We ran r²SCAN on a Ge-on-Sn substitution in Sn2GaAg (P4/mmm) (with 12.5% germanium) (remark: doubtful) and found that its density of states within about 0.4 eV of the Fermi level is 0.336 states/eV per atom. When a Co-on-Ni substitution in inverse spinel NFO (Imma) (1/4 substitution) is calculated with GGA-PBEsol (remark: doubtful), the density of states within about 0.4 eV of the Fermi level is 0.594 states/eV per atom, the spin polarisation near the Fermi level is -83.66 %, the net spin moment of the cell is 17 μB and the largest spin moment on one atom is 3.235 μB. We ran GGA-PBEsol on a Mn-on-Pd substitution (site 1 of 2) in D022 Pd3Ta (1/27 substitution) and found that its substitution energy is 1.05 eV. When Cu4FeSe4 (I-42m) is calculated with r²SCAN, the density of states within about 0.4 eV of the Fermi level is 0.353 states/eV per atom, the spin polarisation near the Fermi level is 54.48 % and the largest spin moment on one atom is 3.333 μB.